formula  case  method  remark  core-level Ge 3d5/2 binding energy (from the vacuum level of the adsorbate-free surface, calibrated to one measured line) [eV]  core-level Ge 3d5/2 binding-energy shift (relative to the substrate's own line) [eV]
bare Ge(100), with buckled dimers (p(2×2))  surface Ge atom (bonded to 3 Ge, and to Al of the adsorbate; 0.3 Å below the adsorbate-free surface's top heavy atom) beside intact adsorbed AlCl3, coverage 0.78 per nm²  HSE06 ΔSCF on r2SCAN+rVV10 geometries  its lab check passed, but had no case like this; a 3p hole stands in for the 3d one  33.68  -0.14
Si0.5Ge0.5(100)-(2×1) slab whose dimer atoms each carry one H  surface Ge atom (bonded to 2 H and 2 Ge; 0.1 Å above the adsorbate-free surface's top heavy atom) beside reacted tBuOH (split into C4H9O (on Si) and H (on Ge)), adsorbed at a surface density of 0.82 × 10¹⁴ per cm²  PBEsol ΔSCF on r2SCAN+rVV10 geometries  one random arrangement of the alloy; a 3p hole stands in for the 3d one; other products may be lower  34.02  0.33